DFT results

Crystal	Case	Theory	Remark	Distance from B to C (the 3 nearest C) [Å]	Stretching force constant between B and C (the 3 nearest C) [eV/Å²]	Distance from B to Si (the 3 nearest Si) [Å]	Stretching force constant between B and Si (the 3 nearest Si) [eV/Å²]
β-silicon carbide	B_i center, charge +1	DFT-PBEsol	from a small supercell, whose images affect the defect strongly	1.68	6.7	2.00	9.5